Calculated properties

| Formula | Space group | Functional | Remark | Mixing energy relative to Sn$_{2}$Se$_{3}$ and Sn$_{2}$S$_{3}$ in the R$\bar{3}$m structure [meV/atom] |
|---|---|---|---|---|
| monoclinic Sn$_{2}$Se$_{2}$S | Pm | HSE06 | doubtful: it includes the strain energy of another functional's geometry | 4.834 |
| monoclinic ordered Sn$_{2}$Se$_{1.5}$S$_{1.5}$ | P2/m | r2SCAN | doubtful: it includes the strain energy of another functional's geometry | 7.521 |